r2SCAN+rVV10 predicts that barium and niobium co-doped HfO₂, antipolar orthorhombic phase (Pbca), at 3.12% and 6.25% of cation sites, respectively (relaxed lattice parameters and positions (zero stress), one Hf₂₉Nb₂BaO₆₄ SQS, no configurational averaging) has an average effective coordination number of Nb of 6.6, a mean bond length around Nb of 2.048 angstrom, an average effective coordination number of Hf of 6.8, a mean bond length around Hf of 2.135 angstrom, an average effective coordination number of Ba of 7.0 and a mean bond length around Ba of 2.490 angstrom.

r2SCAN+rVV10 predicts that polar orthorhombic (Pca21) ZrO₂ with Mg on 6.25% of the cation sites and Nb on 12.5% of the cation sites (relaxed lattice parameters and positions (zero stress), one Zr₂₆Nb₄Mg₂O₆₄ SQS, no configurational averaging) has an average effective coordination number of Nb of 6.3, a mean bond length around Nb of 2.037 angstrom, an average effective coordination number of Zr of 6.6, a mean bond length around Zr of 2.139 angstrom, an average effective coordination number of Mg of 6.2 and a mean bond length around Mg of 2.151 angstrom.